Computed values

When BaGa3AlThN6 (space group P1) is calculated with DFT-r2SCAN, the average volume per atom is 14.0 A^3/atom.